Computed values

Ba2CdAsP (Ima2) by HSE06 => formation energy -1.0 eV/atom
Cs3H2F (I4/mmm) by WC (remark: doubtful: it includes the strain energy of another functional's geometry) => formation energy -1.2 eV/atom
Cs2IrCl4Br2 (I4/mmm, No. 139) by LDA (remark: doubtful: it includes the strain energy of another functional's geometry) => formation energy -1.4 eV/atom
Sn$_3$CdTe$_4$ (#65) by PET-OMAD-S (machine-learned potential) => formation energy -0.3 eV/atom
ordered Cu$_2$CdSiTe$_{1.5}$Se$_{2.5}$ (#8) by PET-MAD-S 1.6 (machine-learned potential) => formation energy -0.3 eV/atom
Sr$_2$Zr$_3$O$_8$ (#12) by BEEF-vdW (remark: doubtful: it includes the strain energy of another functional's geometry) => formation energy -3.4 eV/atom
C49 hafnium digermanide by PET-OMat-S (machine-learned potential) => formation energy -0.5 eV/atom
V$_2$MoSi (#131) by PET-OMat-S (machine-learned potential) => formation energy -0.4 eV/atom
CsRbAuCl (R3m) by MS0 (remark: doubtful: it includes the strain energy of another functional's geometry) => formation energy -1.2 eV/atom
Ta$_2$MoGa$_2$ (#127) by PBEsol => formation energy -0.2 eV/atom
KO3I (P21/m) by PBEsol (remark: doubtful) => formation energy -1.1 eV/atom [measured: formation enthalpy = -508.2 kJ/mol (monoclinic, 298 K)]
Rh$_4$Cu$_3$NiAl$_4$ (#38) by PBEsol => formation energy -0.3 eV/atom
CoAuIn3 (P3m1) by HSE06 (remark: doubtful: it includes the strain energy of another functional's geometry) => formation energy 0.0 eV/atom
cesium tetrabromogallate (#62) by r2SCAN => formation energy -1.5 eV/atom
VRh5 (Cmmm) by rev-vdW-DF2 (remark: doubtful: it includes the strain energy of another functional's geometry) => formation energy -0.3 eV/atom
ScTi7Mo2Al6 (C2) by PET-OMAD-S (machine-learned potential) => formation energy -0.3 eV/atom
Sc$_4$Ni$_3$PtCu$_4$Sn$_4$ (#215) by PBEsol => formation energy -0.6 eV/atom
Zr$_3$GeO$_8$ (#215) by HSE06 => formation energy -3.1 eV/atom
SrAuZn$_2$Sn (#107) by r²SCAN+SOC (remark: doubtful: it includes the strain energy of another functional's geometry) => formation energy -0.5 eV/atom
Sc$_5$Pt$_4$Zn (#123) by HSE06 (remark: doubtful: it includes the strain energy of another functional's geometry) => formation energy -1.2 eV/atom
TiVS$_3$ (#11) by BEEF-vdW (remark: doubtful: it includes the strain energy of another functional's geometry) => formation energy -1.2 eV/atom
ordered Sn$_{0.4}$Ge$_{0.6}$Se$_{0.4}$Te$_{0.6}$ (#160) by MACE-MPA-0 (machine-learned potential) => formation energy -0.2 eV/atom
Ta$_6$FeIr (#200) by PBEsol => formation energy -0.3 eV/atom
GdSI (#59) by rVV10 => formation energy -2.1 eV/atom